Computed values

When a Rh substitutional on Mg in rutile MgF₂ [P4₂/mnm, tetragonal] is calculated with DFT (r2SCAN), the net atomic charge of Rh from Bader analysis, defect charge state +2 is 2.05 e, the net atomic charge of Rh from Bader analysis, defect charge state +1 is 1.71 e, the net atomic charge of Rh from Bader analysis, defect charge state 0 is 1.30 e and the net atomic charge of Rh from Bader analysis, defect charge state -1 is 0.77 e.
We ran DFT (r2SCAN) on a Rh substitutional on Hf in t-HfO₂ and found that its net atomic charge of Rh from Bader analysis, defect charge state +4 is 2.06 e, its net atomic charge of Rh from Bader analysis, defect charge state +3 is 1.92 e, its net atomic charge of Rh from Bader analysis, defect charge state +1 is 1.88 e, its net atomic charge of Rh from Bader analysis, defect charge state 0 is 1.68 e, its net atomic charge of Rh from Bader analysis, defect charge state -1 is 1.40 e and its net atomic charge of Rh from Bader analysis, defect charge state -2 is 1.18 e.